First-principles data

GaAl3As2Sb2 in Cm; vdW-DF2; calculated band gap 0.00 eV
ordered Ag₂AuTa₀.₅Nb₀.₅Se₂S₂ in Pmm2; r²SCAN; formation energy -0.50 eV per atom
Mo6CoCu in Pm-3; MACE-MPA-0 (machine-learned potential) (remark: without LO-TO splitting); highest zone-center phonon 223 cm⁻¹
CaPdGe in P63/mmc; MACE-MPA-0 (machine-learned potential); elastic constant C44 31.98 GPa; Poisson's ratio (Hill average) 0.296; longitudinal speed of sound in a polycrystal 3.969 km/s; transverse speed of sound in a polycrystal 2.138 km/s; elastic Debye temperature 255.3 K
tricalcium aluminate in I4/mmm; vdW-DF2; calculated band gap 2.52 eV
AgAuSn₈ in C222; HSE06; density of states within about 0.4 eV of the Fermi level 0.388 states/eV per atom; highest zone-centre vibration of the computed cell 144.1 cm⁻¹
xenon dibromide in I4/mmm; LDA; formation energy -0.19 eV per atom
Cu₂MgSeSiTe₃ in Cm; r²SCAN; volume 26.2 Å³ per atom
Al₃AsGaN₃ in Pm; HLE17; calculated band gap 0.00 eV
CoNiZr₂ in P2₁/m, at 8 GPa; HSE06; volume 15.3 Å³ per atom
InNiPdSn₂ in P3m1; r²SCAN; volume 19.5 Å³ per atom
Zn2AsBr in P-4m2; PBEsol; lowest optical phonon at the zone centre (negative if imaginary) 54.65 cm⁻¹